Ba2ZnP2 [Ibam], T = 600 K by r2SCAN+rVV10 → lattice thermal conductivity 1.1 W/(m K), isotopically pure lattice thermal conductivity 1.1 W/(m K), lattice thermal conductivity in 100 nm grains 0.90 W/(m K), lattice thermal diffusivity 0.77 mm²/s, isochoric heat capacity 1.45 MJ/(m³ K), heat capacity weighted anharmonic linewidth percent of frequency 5.8
Li2CdSiO4 [Pnma], at 300 K by r2SCAN → lattice thermal conductivity 6.2 W/(m K), isotopically pure lattice thermal conductivity 6.3 W/(m K), lattice thermal conductivity in 100 nm grains 3.7 W/(m K), lattice thermal diffusivity 2.4 mm²/s, isochoric heat capacity 2.61 MJ/(m³ K), heat capacity weighted anharmonic linewidth percent of frequency 1.8
alpha-sodium ferrite, T = 600 K by r2SCAN+U → lattice thermal conductivity 5.3 W/(m K), isotopically pure lattice thermal conductivity 5.3 W/(m K), lattice thermal conductivity in 100 nm grains 4.4 W/(m K), lattice thermal diffusivity 1.4 mm²/s, isochoric heat capacity 3.68 MJ/(m³ K), heat capacity weighted anharmonic linewidth percent of frequency 5.7
Al5P3S3 [Pmm2], at 600 K by r2SCAN → lattice thermal conductivity (a) 16 W/(m K), lattice thermal conductivity (b) 6.7 W/(m K), lattice thermal conductivity (c) 10 W/(m K)
Gd3YO6 [R-3], at 300 K by r2SCAN → lattice thermal conductivity (a) 10 W/(m K), lattice thermal conductivity (b) 10 W/(m K), lattice thermal conductivity (c) 9.5 W/(m K)
MgZnMnO4 [Imma], T = 300 K by r2SCAN+U → lattice thermal conductivity (a) 23 W/(m K), lattice thermal conductivity (b) 17 W/(m K), lattice thermal conductivity (c) 19 W/(m K)
Ba3Sc2O6 [I4/mmm], T = 300 K by r2SCAN → lattice thermal conductivity 4.5 W/(m K), isotopically pure lattice thermal conductivity 4.5 W/(m K), lattice thermal conductivity in 100 nm grains 3.3 W/(m K), lattice thermal diffusivity 2.1 mm²/s, isochoric heat capacity 2.10 MJ/(m³ K), heat capacity weighted anharmonic linewidth percent of frequency 2.6
SnVO(PO4) [P-1], at 300 K by r2SCAN+U → lattice thermal conductivity (a) 2.6 W/(m K), lattice thermal conductivity (b) 2.7 W/(m K), lattice thermal conductivity (c) 2.4 W/(m K)
GeP2Se6 [R3], T = 600 K by r2SCAN+rVV10 → lattice thermal conductivity (a) 1.8 W/(m K), lattice thermal conductivity (b) 1.8 W/(m K), lattice thermal conductivity (c) 0.50 W/(m K)
ordered CaSe0.2S0.8 [C2/m], T = 600 K by r2SCAN → lattice thermal conductivity (a) 4.4 W/(m K), lattice thermal conductivity (b) 5.7 W/(m K), lattice thermal conductivity (c) 4.4 W/(m K)
6H-Ba3ZnSb2O9, T = 300 K by r2SCAN → lattice thermal conductivity 1.9 W/(m K), isotopically pure lattice thermal conductivity 1.9 W/(m K), lattice thermal conductivity in 100 nm grains 1.8 W/(m K), lattice thermal diffusivity 0.82 mm²/s, isochoric heat capacity 2.36 MJ/(m³ K), heat capacity weighted anharmonic linewidth percent of frequency 3.3
Ba2FeInO5 [Imma], T = 300 K by r2SCAN+U → lattice thermal conductivity (a) 3.3 W/(m K), lattice thermal conductivity (b) 1.8 W/(m K), lattice thermal conductivity (c) 2.5 W/(m K)
Zn4MnSe5 [Cm], T = 300 K by r2SCAN → lattice thermal conductivity 12 W/(m K), isotopically pure lattice thermal conductivity 13 W/(m K), lattice thermal conductivity in 100 nm grains 5.7 W/(m K), lattice thermal diffusivity 7.4 mm²/s, isochoric heat capacity 1.70 MJ/(m³ K), heat capacity weighted anharmonic linewidth percent of frequency 1.0
GeSb2Se4 [R3m], T = 300 K by r2SCAN+rVV10 → lattice thermal conductivity (a) 1.8 W/(m K), lattice thermal conductivity (b) 1.8 W/(m K)
CsGa3S5 [P21/c], T = 300 K by r2SCAN+rVV10 → lattice thermal conductivity (a) 0.60 W/(m K), lattice thermal conductivity (b) 1.0 W/(m K), lattice thermal conductivity (c) 1.3 W/(m K)
LaY(AsO4)2 [I-4], T = 300 K by r2SCAN → lattice thermal conductivity 6.1 W/(m K), isotopically pure lattice thermal conductivity 6.1 W/(m K), lattice thermal conductivity in 100 nm grains 4.4 W/(m K), lattice thermal diffusivity 2.5 mm²/s, isochoric heat capacity 2.45 MJ/(m³ K), heat capacity weighted anharmonic linewidth percent of frequency 1.3